{"compound": "K3BiPu2O9", "space_group": "Cm", "method": "DFT (r2SCAN)", "theoretical minimum vertical gap between the valence and conduction bands [eV]": 0.86, "theoretical Eg^SOC [eV]": 0.63}
{"compound": "GaMoTa", "space_group": "I4mm", "method": "DFT (r2SCAN)", "ħω_p (intraband, unscreened) [eV]": 2.92, "lowest principal unscreened plasma frequency [eV]": 2.69, "energy of the lowest plasmon mode [eV]": 20.53, "onset of interband transitions [eV]": 0.31, "opaque-surface solar absorptance α_sol [%]": 46, "daylight transmission at 10 nm thickness [%]": 18}
{"compound": "CaCu", "space_group": "Cmcm", "method": "DFT (r2SCAN)", "(ρλ)_max (worst transport axis) [×10⁻¹⁶ Ω m²]": 20.3}
{"compound": "SrPtGa2Ge", "space_group": "Imm2", "method": "DFT (r2SCAN)", "interband ε2 at 3 eV": 14, "interband ε2 at 5 eV": 6.7}
{"compound": "Br2Cr2SSe", "space_group": "Pmm2", "method": "r2SCAN+rVV10", "me* [m_e]": 0.59}
{"compound": "MnIn3Br5", "space_group": "I4/mcm", "method": "r2SCAN+U+rVV10", "per-atom electron population of the occupied Mn(3d) states": 5.2, "Mn 3d-band center vs. VBM (occupied states) [eV]": -4.37, "per-atom electron population of the occupied In(5s) states": 1.9, "In 5s-band center vs. VBM (occupied states) [eV]": -2.91, "per-atom electron population of the occupied In(5p) states": 0.9, "per-atom electron population of the occupied Br(4p) states": 5.4}
{"compound": "Ge2RhSc2", "space_group": "P4/mbm", "method": "DFT (r2SCAN)", "ħω_p (intraband, unscreened) [eV]": 3.19, "lowest principal unscreened plasma frequency [eV]": 2.87, "energy of the lowest plasmon mode [eV]": 15.85, "opaque-surface solar absorptance α_sol [%]": 51, "daylight transmission at 10 nm thickness [%]": 23, "energy width ΔE of the hyperbolic window [eV]": 0.00}
{"compound": "Al3Gd2Rh", "space_group": "P6_3/mmc", "method": "DFT (r2SCAN)", "per-atom electron population of the occupied Al(3p) states": 2.2, "DOS-weighted average of E − EF over occupied Al 3p states [eV]": -2.91}
{"compound": "ZrPdPtAu", "space_group": "I-4m2", "method": "DFT (r2SCAN)", "D(EF) with spin-orbit interaction [per eV per atom]": 0.32}
{"compound": "Y2Pt3CuSn4", "space_group": "P-4m2", "method": "DFT (r2SCAN)", "per-atom electron population of the occupied Sn(5s) states": 1.4, "DOS-weighted average of E − EF over occupied Sn 5s states [eV]": -8.20, "per-atom electron population of the occupied Sn(5p) states": 2.9, "DOS-weighted average of E − EF over occupied Sn 5p states [eV]": -3.59}
{"compound": "As3Cs3Ga2", "space_group": "P2_1/m", "method": "r2SCAN+rVV10", "enthalpy of formation [eV per atom]": -0.62}
{"compound": "UP2O7", "space_group": "P1", "method": "r2SCAN+U", "per-atom electron population of the occupied U(6d) states": 1.4, "U 6d-band center vs. VBM (occupied states) [eV]": -5.69, "per-atom electron population of the occupied U(5f) states": 2.6, "U 5f-band center vs. VBM (occupied states) [eV]": -1.04, "per-atom electron population of the occupied P(3p) states": 1.0, "P 3p-band center vs. VBM (occupied states) [eV]": -7.00}
{"compound": "B2PdPt3", "space_group": "Pm", "method": "DFT (r2SCAN)", "Vzz at the Pd nucleus [×10²¹ V/m²]": -5.84, "η of the EFG at Pd": 0.61, "absolute value of the nuclear quadrupole coupling constant of palladium [MHz]": 93.2, "highest-frequency Pd NQR line [MHz]": 26.3}
{"compound": "Na2LiCeI6", "space_group": "R3", "method": "r2SCAN+U", "density of states effective mass for electrons [m_e]": 24, "300 K effective density of conduction-band states NC [cm^-3]": 3e+21, "splitting between the lowest CB and the next like-spin CB [eV]": 0.00, "ΔE from CBM to opposite-spin CBM [eV]": 0.88, "m*_DOS,h [m_e]": 22, "hole effective density of states (Nv) at 300 K [cm^-3]": 2.5e+21}
{"compound": "IrLaPSi", "space_group": "P4/nmm", "method": "DFT (r2SCAN)", "elastic constant C11 [GPa]": 238, "elastic constant C12 [GPa]": 109, "elastic constant C13 [GPa]": 46.7, "elastic constant C33 [GPa]": 179, "elastic constant C44 [GPa]": 47.3, "elastic constant C66 [GPa]": 118}
{"compound": "C10H11BrClNO3", "space_group": "P2_1", "method": "r2SCAN+rVV10", "shear modulus G [GPa]": 6.2, "modulus of elasticity [GPa]": 16.4, "ν": 0.33, "D_calc [g/cm3]": 1.91, "B [GPa]": 14.4, "A^U": 4.5}
{"compound": "C10H18O3", "space_group": "P-1", "method": "r2SCAN+rVV10", "me* [m_e]": 6.20}
{"compound": "Sb5SiY10", "space_group": "Pmc2_1", "method": "r2SCAN+rVV10", "average Bader volume per Y atom [Å³]": 19.3, "average Bader volume per Si atom [Å³]": 36.6, "average Bader volume per Sb atom [Å³]": 41.4}
{"compound": "Br8CaNa2Np", "space_group": "P2/m", "method": "r2SCAN+U", "average partial charge on sodium by Bader partitioning [e]": 0.88, "average partial charge on calcium by Bader partitioning [e]": 1.58, "average partial charge on neptunium by Bader partitioning [e]": 2.20, "average partial charge on bromine by Bader partitioning [e]": -0.69}
{"compound": "Nb3Zn", "space_group": "Pm-3m", "method": "DFT (r2SCAN)", "density of states at the Fermi energy [per eV per atom]": 1.34}
{"compound": "Ta6Zn7", "space_group": "R-3m", "method": "DFT (r2SCAN)", "shear modulus G [GPa]": 112, "modulus of elasticity [GPa]": 278, "ν": 0.24, "D_calc [g/cm3]": 12.9, "B [GPa]": 180, "A^U": 0.05}
{"compound": "O2RbTl", "space_group": "R-3m", "method": "DFT (r2SCAN)", "per-atom electron population of the occupied Rb(4p) states": 5.9, "Rb 4p-band center vs. VBM (occupied states) [eV]": -9.91, "per-atom electron population of the occupied Tl(6s) states": 0.8, "Tl 6s-band center vs. VBM (occupied states) [eV]": -4.68, "per-atom electron population of the occupied Tl(6p) states": 0.8, "Tl 6p-band center vs. VBM (occupied states) [eV]": -2.20}
{"compound": "Sc5NiAu4", "space_group": "P4/mmm", "method": "DFT (r2SCAN)", "ħω_p (intraband, unscreened) [eV]": 5.45, "lowest principal unscreened plasma frequency [eV]": 4.78, "energy of the lowest plasmon mode [eV]": 12.07, "−Re(ε)/Im(ε) at a wavelength of 633 nm": 0.37, "opaque-surface solar absorptance α_sol [%]": 40, "daylight transmission at 10 nm thickness [%]": 56}
{"compound": "As2BeRb4", "space_group": "R-3m", "method": "r2SCAN+rVV10", "density of states effective mass for electrons [m_e]": 0.29, "300 K effective density of conduction-band states NC [cm^-3]": 3.9e+18, "energy separation to the next conduction band [eV]": 1.69, "hole effective mass [m_e]": 2.7, "m*_DOS,h [m_e]": 5.7, "hole effective density of states (Nv) at 300 K [cm^-3]": 3.4e+20}